DFT results

MoPt2SeS4Te in P1 / MS-B86bl (remark: doubtful) / me*: 0.32 m_e
Rh7V3, (100) film, parent-cubic {110} orientation, thickness of about 13 Å, with replacement of the outermost rhodium by gold / HSE / computed electronic band gap: 0.00 eV
In4Ti5, (110) film, with a thickness of about 7 Å / HSE / workfunction: 4.39 eV
Fe2Si2Th in I4/mmm, no. 139 / GGA-PBEsol / density of states within about 0.2 eV of the Fermi energy: 0.637 states/eV per atom
CoCu3Ni in R3m, no. 160 / MACE-MPA-0 (machine-learned potential) / lowest q = 0 optical phonon frequency ν_opt (minus sign if imaginary): 70.72 1/cm
(100)-oriented NTiV2 surface in P4/nmm, no. 129, 7.5 Å thick film / HSE / density of states within about 0.2 eV of the Fermi energy: 0.458 states/eV per atom
Pt4NiCu4 in I4/mmm, (001) surface, 5.5 Å film / r²SCAN (remark: doubtful) / workfunction: 5.05 eV
(100)-oriented NiSiZr surface in Imm2, no. 44, 7.8 Å thick film / MS1 / density of states within about 0.2 eV of the Fermi energy: 0.733 states/eV per atom
Co3Mo2Rh3 in P-6m2, no. 187 / r2SCAN+rVV10 / density of states within about 0.4 eV of the Fermi energy: 0.667 states/eV per atom / near-EF spin polarization: -1.02 % / maximum spin magnetic moment on a single atom: 1.428 μB
germanium phosphide in R3m, no. 160, sheet, 2 monolayers / rVV10 (remark: doubtful) / IP: 5.28 eV
(101)-oriented Ni2PdTi3 surface in P4/mmm, no. 123, 10.8 Å thick film / HSEsol (remark: doubtful: it includes the strain energy of another functional's geometry) / γ_surf: 2.02 J m⁻²
B2GeV5 in I4/mcm, no. 140, neutral Va_V defect (14-fold site), pure-element reservoirs, 32-atom supercell / SOGGA11 (remark: doubtful: it includes the strain energy of another functional's geometry) / E_form: 2.27 eV